Calculated properties

We ran DFT-PBEsol on δ3-molybdenum mononitride (-1% [1-100] uniaxial strain) (remark: doubtful: the cells may differ in a second way, such as a distortion that only some of them made, so their differences needn't come from the stated change) and found that its density of states within about 0.4 eV of the Fermi level is 0.413 states/eV per atom, its energy relative to the unstrained cell is 1.727 meV/atom and its uniaxial stress, positive in tension is -5.057 GPa. When Au3AsS3 (R3c) is calculated with DFT-PBEsol, the hole mass (harmonic mean over directions) is 0.762 m_e, the shear modulus (Hill average) is 11.45 GPa, the Young's modulus (Hill average) is 31.06 GPa, the elastic constant C11 is 48.51 GPa and the elastic constant C12 is 24.41 GPa. We ran DFT-PBE on FeGeO3 (iron metagermanate) (C2/c) (biaxially strained by +3% in the (001) plane) and found that its net magnetic moment is 0.80 μB/atom. When FeTe (iron monotelluride) (Cmme) is calculated with r2SCAN+rVV10, the density of states within about 0.4 eV of the Fermi level is 0.492 states/eV per atom and the largest spin moment on one atom is 2.725 μB. In the lab, FeTe (P4/nmm) shows an ordered moment of 2.3 μB (for Fe, approximate). When a 2D sheet of Zn2PBr (-0.75% uniaxial strain along the shortest lattice vector) is calculated with revPBE+SOC (remark: doubtful), the ionization energy is 4.07 eV. We ran DFT-PBEsol on MnIrGa2 (P4/mmm) and found that its formation energy is -0.25 eV/atom. We ran DFT-r2SCAN on Bi2SbTe2S (P-3m1) and found that its volume is 29.6 Å³/atom. When ordered W0.75Mo0.25O3 (I4mm) (+2% [110] uniaxial strain) is calculated with DFT (LDA) (remark: doubtful), the energy relative to the unstrained cell is 3.520 meV/atom. When MgHfO3 (C2/m) is calculated with SevenNet-0 (machine-learned potential), the volume is 13.2 Å³/atom. We ran DFT-PBEsol on ordered Sn1.5Ge1.5N4 (Pm) (-2.25% (001) biaxial strain, out-of-plane dimension fixed) and found that its mean distance to the nearest neighbour is 1.897 Å, its shortest distance from Sn to its first shell of neighbours is 1.977 Å and its longest distance from Sn to its first shell of neighbours is 2.105 Å. When Ni3AgIn6 (P3m1) is calculated with DFT-PBE, the density of states within about 0.2 eV of the Fermi level is 0.253 states/eV per atom. When Sr2RuNbO6 (C2/m) is calculated with DFT-PBEsol, the volume is 12.4 Å³/atom. When K2AgBr3 (P-3m1) is calculated with PET-MAD-S 1.6 (machine-learned potential), the bulk modulus is 22 GPa. When W3TiSi5 (Cm) is calculated with DFT (LDA), the computed band gap is 0.00 eV. When Hf3TiO8 (I-42m) (at 8 GPa) is calculated with revTPSS, the computed band gap is 3.59 eV. When InAlO3 (I4/mcm) is calculated with HSE06@PBE, the computed smallest direct gap is 2.108 eV. When Cu2ScGaO4 (P-3m1) is calculated with HSEsol, the computed smallest direct gap is 3.280 eV. We ran DFT-PBEsol on ordered WSe0.5Te1.5 (P3m1) (remark: doubtful: it includes the strain energy of another functional's geometry) and found that its formation energy is -0.20 eV/atom. We ran WC on GaNbC2 (P63mc) (+1.5% biaxial strain in the (11-20) plane) (remark: doubtful: the gap is so narrow that the bands may be inverted) and found that its mean electron effective mass is 0.33 m_e. We ran optB88-vdW on WMoAgAl5 (P4/mmm) (biaxially strained by +3.6% in the (100) plane) and found that its volume is 16.3 Å³/atom. When Na6GeWO8 (P2) is calculated with DFT-PBEsol, the volume is 11.8 Å³/atom. When GePbCSn (Pmm2) is calculated with DFT-PBEsol, the formation energy is 0.84 eV/atom. When Li3CuF6 (R-3) is calculated with LDA+U, the net magnetic moment is 0.20 μB/atom. We ran EAM (force field) on WCu (Pm-3m) and found that its energy relative to the CuPt type structure is -123.1 meV/atom.